First-principles data

Q: What does DFT-PBE give for the rock salt indium(III) phosphide (110) surface in Fm-3m (3.9 Å thick film)?
A: The D(E) averaged from about 0.2 eV below to about 0.2 eV above EF is 0.278 states/eV per atom.

Q: What does DFT-PBE give for the AgIn (100) surface in C2/m (7.3 Å thick film) (remark: doubtful)?
A: The D(E) averaged from about 0.2 eV below to about 0.2 eV above EF is 0.428 states/eV per atom.